Calculated properties

formula; symmetry; system; method; remark; ΔE_sub [eV]
Pd6Ge2As; P31m, no. 157; Pb_Ge, 1 in 12; HSE; -; 0.85
SnAg4Sr2Ge3; C222, no. 21; Pb_Ag (site 1 of 3), 1 in 12; PET-OMat-S (machine-learned potential); -; 0.22
Al3Ga2O8; C2/m, no. 12; N_O (site 1 of 3), 1 in 16; GGA-PBEsol; -; 5.38
double perovskite TaLuBa2O6; -; La_Ba, 1 in 8; optB88-vdW; doubtful: it includes the strain energy of another functional's geometry; 1.19
InTi3N; R-3m, no. 166; Bi_Ti, 1 in 21; PET-OMat-S (machine-learned potential); -; 4.15
RhNb3; P4/mmm, no. 123; Ti_Nb (next to 8 Nb), 1 in 24; GGA-PBEsol; -; 0.00
Ga3AlN4; Pmm2; C substituting for N (next to 1 Al and 3 Ga), 1 in 16; GGA-PBEsol; doubtful; 4.02
Ag2Mg6Sr; P4/mmm, no. 123; K_Sr, 1 in 4; LAK; doubtful: it includes the strain energy of another functional's geometry; 1.10
Zn4Cu3Ti; P4/mmm, no. 123; Fe_Cu (site 3 of 3), 1 in 12; PET-OMat-S (machine-learned potential); -; 0.96
A15 Cr3Rh; Pm-3n; Ru substituting for Rh, 1 in 8; r²SCAN; doubtful: the cells may be in different spin or electronic states, so their differences needn't come from the stated change; -0.03
Zn2Ag2Sr3P4; P-3m1, no. 164; Te_P (3-fold site), 1 in 12; r2SCAN+D3(BJ); -; 0.62
GaRhRuZr; F-43m, no. 216; Hf_Zr, 1 in 8; HSE; -; -0.13